crystal, system, method, remark, transition-state energy referenced to the vapor-phase reactant [eV]
the reaction HCOOH* → HCO* + OH* on Ir(211) precovered with 1.8 CH2CHCH2 per nm², 1.09 nm² cell, RPBE//rev-vdW-DF2, any barrier to entering the layer is left out, 0.38